First-principles data

Crystal; Symmetry; Case; Functional; Remark; Diffusion barrier along [010] without ZPE correction [eV]; Migration energy Em along [010] including zero-point energy [eV]
orthorhombic nickel monosilicide; Pnma, no. 62; Br diffusing interstitially, at the energy minimum Br displaces one Si atom and sits on its lattice site; r²SCAN; "not checked against measurements; the small cell strains the interstitial, raising its energy; the small cell strains the saddle, raising its energy; reaching this path from the most stable site may cost more"; 1.95; 1.95